Computed values

DFT-r2SCAN run on monoclinic HfO2 (P2_1/c), Lu–Si complex (Lu_Hf–Si_Hf), charge -1, C1 symmetry, local vibrational mode: the highest of 2, mainly a stretch of O-Si (remark: its lab check passed, but had no case like this) finished: ²⁸Si→³⁰Si isotope shift of the harmonic frequency for the defect's Si atom = -5.6 cm-1, Δω_harm (¹⁶O → ¹⁸O at an O site 1.63 Å from the defect Si) = -40.3 cm-1
r²SCAN-D4//ωB97X-D3(BJ) run on the gas-phase dissociative ionization e⁻ + Cu(NMe2)2 → Cu(NMe2)⁺ + NMe2 + 2 e⁻ (remark: not checked against measurements; a structure keeps a stray imaginary mode) finished: thermochemical threshold Eth(0 K) = 9.75 eV
CCSD(T)//ωB97X-D3(BJ) run on gas-phase dissociation GeMeBr2 → GeBr2 + CH3 (remark: not checked against measurements) finished: bond strength (BDE, 0 K) = 1.30 eV
transition-state theory on ωB97M-V//r²SCAN+rVV10 run on non-crystalline SiO2 with 4.1 surface OH groups per square nanometer, tricarbonyl(cycloheptatriene)molybdenum adsorbed on a full inhibitor layer of (dimethylamino)trimethylsilane (bound by SiMe3(NMe2) + H* → SiC3H9* + C2H7N; 2.8 per nm²), less one molecule per cell,, at a gas pressure of 10 Pa, in a 1.45 nm² simulation cell (remark: not checked against measurements; one patch of a glass that a learned potential made; the slab has a lower form; with estimated vibrations) finished: log₁₀ of the equilibrium fractional surface coverage of the undissociated molecule at 250 °C, reactions excluded = -7.0
r²SCAN ΔSCF on HSE06 geometries run on amorphous HfO2 on amorphous In2O3, Hf atom (bonded to 5 O at 1.90 to 2.14 Å; 5.7 Å into the amorphous HfO2 from the interface) in a stack (remark: atoms' shifts narrowly missed their lab check; one small model of the interface; the frozen core made Hf's shifts 21% too large in test molecules) finished: Hf 4f chemical shift from the average binding energy in the bulk-like region of the amorphous HfO2 = -0.26 eV
DD-RSH-CAM run on wurtzite CdS (P6_3mc), Ru dopant on a Cd site (Ru_Cd) (remark: a charge may not be stable) finished: ZPL position for electron capture by a center of charge +2 = 1.94 eV, lattice reorganization energy λ (e⁻ capture, initial q = +2) = 0.55 eV, ⟨ħω⟩ (e⁻ capture, initial q = +2) = 35 meV, lower limit on the Huang–Rhys factor for electron capture by a center of charge +2 = 15.4, classical electron capture barrier for charge state +2 = 0.90 eV, luminescence band maximum for radiative capture of an electron by the defect with charge +2 = 1.40 eV
r²SCAN with a full core hole run on amorphous In2O3, O atom (neighbours In at 2.08 Å (which has 5 O), In at 2.20 Å (6 O), In at 2.29 Å (5 O), In at 2.33 Å (6 O)), defect-free, quenched sample 1, rearranged to a lower form, 1 eV broadening, energy scale calibrated to ZnO's measured peak (remark: not checked against measurements; a learned potential made the glass) finished: absolute height of the 1st of 3 peaks in the oxygen K-edge absorption spectrum = 1.28 Mb, σ_peak (O K-edge, 2nd of 3 peaks) = 0.72 Mb, oxygen K-edge X-ray absorption cross section at peak 3 of 3 = 0.34 Mb
DFT-PBEsol run on wz-Al0.67Sc0.33N:Mg,Ti with 2.08% Mg and 2.08% Ti as percentages of all cation sites, cell and ions relaxed to zero stress, single Al30Sc16TiMgN48 SQS cell (remark: not checked against measurements) finished: unit-cell dimension a = 3.282 Å, unit-cell parameter c = 4.961 Å